Cu2SSnTe2 (Cmc2_1) was studied in vdW-DF-cx (remark: doubtful: it includes the strain energy of another functional's geometry), where its formation energy equals -0.2 eV/atom.